Simulation summary

formula  symmetry  method  calculated band gap [eV]
Nb9O21(AsO4)  I-4  DFT-HSE06  3.7
Sn5V6O24  R3  DFT-HSE06  3.9
NbTaCs2N4  I-4, No. 82  DFT-HSE06  2.9
RuMg3I8  P63mc, No. 186  HSE06+D3  2.9
InLaTe2  R-3m, No. 166  DFT-HSE06  0.6
Li2CuAlSiS5  P1  DFT-HSE06  2.2
ordered Ga0.5Al0.5Sb  Pmn21, No. 31  DD-r2SCANH with spin-orbit coupling  1.2
Zn3Sr2O5  Immm, No. 71  DFT-HSE06  2.0